At the LAK on r²SCAN geometries level, an O atom (of a hydroxyl; neighbours Ga at 1.97 Å (which has 5 O), In at 2.15 Å (6 O); H at 0.975 Å; 0.98 Å from the defect) at interstitial H (charge -1; as a hydroxyl; nearest metals Zn at 2.2 Å, Zn at 2.3 Å, Ga at 2.4 Å, In at 2.7 Å and In at 3.0 Å) in amorphous-phase InGaZnO₄ (remark: such values missed their lab check; a learned potential made the glass; it may ionize in a larger cell; metals trap two of the electrons, and in HSE06 such forms are almost never as stable as charge +1; includes a lasting rearrangement of the glass; the sign means little, as η is near 1) shows a ¹⁷O quadrupolar coupling constant C_Q of 5.52 MHz and a η (EFG) of 0.99.